Formula; System; Theory; Remark; Effective coordination number in cation layer 7 (counted from the polarization's positive face); Effective coordination number in cation layer 8 (counted from the polarization's positive face)
freestanding ZrO₂ membrane with (101) faces and 8 cation layers, derived from the polar oIII polymorph (Pca2_1); polar axis c, with 1 NH3 taken up on each face per 37 Å² cell; r2SCAN+rVV10; "not checked against measurements; it may have no barrier to the lower form; only metastable"; 6.3; 5.4